Computed values

- hydroxylated α-cristobalite SiO2(101) (single silanols, 4.9 OH/nm²), band of the O-H stretch of OH bonded to Hf (the 3rd highest in wavenumber of 3 such; one mode per cell) at the reacting site after the step O-Hf(NEtMe)(OH)2* + H2O → O-Hf(OH)3* + HNEtMe (earlier: Hf(NEtMe)4 binds at O-H and loses NEtMe as HNEtMe, then H2O replaces the grafted group's NEtMe with OH, releasing HNEtMe (twice)), 1.6 nm² surface cell: r²SCAN+rVV10 (remark: not checked against measurements; the product may have lower forms) IR band intensity per simulation cell (electric field along the surface normal) 22 km/mol